Calculated properties

Formula & Space group & Method & Calculated band gap [eV] \\
\hline
orthorhombic Ba$_2$Ag$_2$ZnO$_2$Se$_2$ & Cmce, no. 64 & HSE06 & 2.02 \\